First-principles data

Rh (Fm3̄m, no. 225), (111) cleavage through a layer of substitutional Pt on Rh sites, 4.0 Pt atoms/nm² (1 per 4 primitive surface cells), charge-neutral supercell, cleaved between atomic layers 2.19 Å apart / RPBE on rescaled r2SCAN geometries (remark: not checked against measurements; may be of another magnetic state) / ideal work of separation to form two relaxed surfaces: 3.44 J/m2